MnUBa2S4O2 (I4/mmm)
functional: r²SCANh
magnetic moment: 0.5 Bohr magnetons per atom